First-principles data

When C16H6AuCuF10N2 (P1, No. 1) is calculated with r2SCAN+rVV10, the Vzz(Cu) is -10.9 ×10²¹ V/m², the quadrupole asymmetry parameter for copper is 0.56, the magnitude of the Cu quadrupole coupling constant is 58.0 MHz and the position of the highest-frequency peak in the copper NQR spectrum is 30.4 MHz.

When SrFeZnP (P4/nmm, No. 129) is calculated with r2SCAN+rVV10, the Vzz(Zn) is 1.90 ×10²¹ V/m², the quadrupole asymmetry parameter for zinc is 0.51, the magnitude of the Zn quadrupole coupling constant is 5.61 MHz, the position of the highest-frequency peak in the zinc NQR spectrum is 1.61 MHz, the Vzz(P) is 0.98 ×10²¹ V/m² and the quadrupole asymmetry parameter for phosphorus is 0.10.

We ran r2SCAN meta-GGA on FrMgPO4·6H2O (F-43m, No. 216) and found that its Vzz(Fr) is 0.00 ×10²¹ V/m², its Vzz(Mg) is 0.00 ×10²¹ V/m², its Vzz(H) is 2.95 ×10²¹ V/m², its quadrupole asymmetry parameter for hydrogen is 0.15, its magnitude of the H quadrupole coupling constant is 0.204 MHz and its position of the highest-frequency peak in the hydrogen NQR spectrum is 0.160 MHz.

When La5Sb2AsN (P4/mmm, No. 123) is calculated with r2SCAN+rVV10, the Vzz(Sb) is -0.33 ×10²¹ V/m², the quadrupole asymmetry parameter for antimony is 0.00, the magnitude of the Sb quadrupole coupling constant is 4.31 MHz, the position of the highest-frequency peak in the antimony NQR spectrum is 1.29 MHz, the Vzz(As) is -13.0 ×10²¹ V/m² and the quadrupole asymmetry parameter for arsenic is 0.00.

When Ca2Pd4Sb3As (P-4m2) is calculated with r2SCAN meta-GGA, the Vzz(Ca) is 0.50 ×10²¹ V/m², the quadrupole asymmetry parameter for calcium is 0.39, the magnitude of the Ca quadrupole coupling constant is 0.490 MHz, the position of the highest-frequency peak in the calcium NQR spectrum is 0.103 MHz, the Vzz(As) is -10.5 ×10²¹ V/m² and the quadrupole asymmetry parameter for arsenic is 0.00.

We ran r2SCAN meta-GGA on Ti6GaAs2 (P-62m, No. 189) and found that its Vzz(Ga) is -4.49 ×10²¹ V/m², its quadrupole asymmetry parameter for gallium is 0.00, its magnitude of the Ga quadrupole coupling constant is 18.6 MHz, its position of the highest-frequency peak in the gallium NQR spectrum is 9.28 MHz, its Vzz(As) is 3.17 ×10²¹ V/m² and its quadrupole asymmetry parameter for arsenic is 0.00.

When Ti8Mo2Ir (C2/m) is calculated with r2SCAN meta-GGA, the Vzz(Mo) is 10.6 ×10²¹ V/m², the quadrupole asymmetry parameter for molybdenum is 0.27, the magnitude of the Mo quadrupole coupling constant is 5.64 MHz and the position of the highest-frequency peak in the molybdenum NQR spectrum is 1.67 MHz.

When NaAgRuF6 (P-31c, No. 163) is calculated with r2SCAN meta-GGA, the Vzz(Na) is 0.57 ×10²¹ V/m², the quadrupole asymmetry parameter for sodium is 0.01, the magnitude of the Na quadrupole coupling constant is 1.43 MHz, the position of the highest-frequency peak in the sodium NQR spectrum is 0.713 MHz, the Vzz(Ag) is -2.52 ×10²¹ V/m² and the quadrupole asymmetry parameter for silver is 0.64.